[r²SCAN] LaAl3O6 [C2/c], (001) surface, 8.2 Å film: surface formation energy = 1.7 J/m²
[r2SCAN+rVV10] Sn2Ge2SSe7 [Pm], neutral H interstitial, 24-atom cell, from the pure elements (remark: doubtful: it includes the strain energy of another functional's geometry): ΔEf = 0.1 eV